O vacancy in the vicinity of the a-Al2O3/a-ZrO2 interface (5.2 Å into the amorphous Al2O3 from interface 1, at a site bonded to 3 Al) was studied in HISS (remark: one site in one model; shallow levels aren't counted; a nearby site is lower; a lower state of another sort isn't counted; a lower structure may be missing), where its q(EF = E_VBM), a-ZrO2 equals 2 e and its equilibrium defect charge in the n-type limit, EF = EC of amorphous ZrO2 equals 0.00 e.